According to r²SCAN+rVV10, an unsupported 8-cation-layer ZrO2 (011) slab cleaved from the monoclinic P21/c phase (2×1 cell, bare) (remark: not checked against measurements) has a surface stress along the cell's 10.26 Å edge (positive if tensile) of -1.31 N/m, a surface stress perpendicular to the cell's 10.26 Å edge (positive if tensile) of 2.10 N/m and a magnitude of the shear surface stress along the cell's 10.26 Å edge of 0.28 N/m.